First-principles data

With DFT-LDA, we obtain for monoclinic CoNiAl2 in P2_1/m an average DOS within approximately ±0.2 eV of the Fermi level of 0.660 states/eV per atom.
Calculations on hexagonal C40 TiSi2 with hybrid DFT (HSE06) yield an average DOS within approximately ±0.2 eV of the Fermi level of 0.297 states/eV per atom.
With DFT (PBEsol), we obtain for MgAgAs-type ErNiSb an average DOS within approximately ±0.2 eV of the Fermi level of 2.609 states/eV per atom, a mean Fermi speed of 0.533 10⁵ m/s, a spin polarisation in the vicinity of the Fermi level of -92.55 % and a max. atomic spin moment m_s of 2.658 μB.
Calculations on cubic MgCo6GaC2 in Fm-3m (spins antiparallel between neighbouring (111) planes) with DFT (r2SCAN) yield an average DOS within approximately ±0.2 eV of the Fermi level of 0.427 states/eV per atom, a spin polarisation in the vicinity of the Fermi level of -0.26 %, a max. atomic spin moment m_s of 0.879 μB and a total energy with respect to the ferromagnetically initialised solution of 24.11 meV per Co atom.
With PBEsol+U, we obtain for Ti4N3O in Cmmm an average DOS within approximately ±0.2 eV of the Fermi level of 0.396 states/eV per atom.
Calculations on tetragonal Ba2Cu2BiSbF2 in P4mm with vdW-DF-cx yield an average DOS within approximately ±0.2 eV of the Fermi level of 0.364 states/eV per atom.
Calculations on hexagonal ZrO with LDA (VWN) yield an average DOS within approximately ±0.2 eV of the Fermi level of 0.058 states/eV per atom.
With DFT (PBEsol), we obtain for hexagonal HfCuGa in P-62m an average DOS within approximately ±0.2 eV of the Fermi level of 0.290 states/eV per atom, a G_VRH of 82.06 GPa, a polycrystalline Young's modulus (Hill) of 207.3 GPa, an elastic stiffness c11 of 246.8 GPa, an elastic stiffness c12 of 85.20 GPa and an elastic stiffness c13 of 109.9 GPa.